Computed values

## ordered Cs₀.₅K₀.₅Cl (No. 63)
r²SCAN results
remark: doubtful
hole effective mass (harmonic mean over directions): 2.639 m_0

## Li₂CdSnGe₂ (No. 160)
GGA-PBE results
electronic DOS in a window of about ±0.4 eV centered on the Fermi energy: 0.183 states/eV per atom

## ZrSi4GeN8 (I-4), neutral Ge-on-Si antisite, 28-atom cell, from the pure elements
SevenNet-l3i5 (machine-learned potential) results
formation enthalpy: 2.43 eV

## hexagonal nickel(II) selenide
LDA results
electronic DOS in a window of about ±0.2 eV centered on the Fermi energy: 0.603 states/eV per atom
mean magnitude of the group velocity on the Fermi surface: 4.337 10⁵ m/s

## SnZnTe₂ (No. 160), In_{Zn}, sublattice concentration 1/7
r2SCAN+D3(BJ) results
substitutional energy: 0.49 eV

## Al₂NP (No. 156), (112̄0) face, film thickness 6.9 Å
PBEsol+D3(BJ) results
E_vac − E_VBM: 5.27 eV

## ordered Na₀.₁₂₅Li₀.₈₇₅F (No. 225)
SevenNet-0+D3(BJ) (machine-learned potential) results
compression modulus: 61 GPa

## TaWMoP₃ (No. 38), (010) face, film thickness 6.5 Å
GGA-PBEsol results
mean nearest-neighbour distance: 2.449 Å
separation of the film's two opposite outermost atomic planes: 5.998 Å
shortest interatomic distance: 2.378 Å